First-principles data

Calculations on the etch step (*O)(*Si)(*SiH)SiF + HF(g) + H2O(g) → (*Si)(*SiH)SiF2···*OH + H2O(g) (HF adding across the Si-O back bond, with H2O as the proton's relay; O inserted in one of its back bonds) on Si(100)-(2×1), with one H on each dimer atom (1.18 nm² cell) with transition-state theory on r2SCAN+rVV10 (remark: this method missed its lab check on barriers; the products lie above the transition state) yield a log10 of the rate constant in s⁻¹ for reaction from the adsorbed state at 25 °C of 0.8, a log10 of the rate constant in s⁻¹ for reaction from the adsorbed state at 250 °C of 5.2 and a log10 of the rate constant in s⁻¹ for reaction from the adsorbed state at 600 °C of 7.4.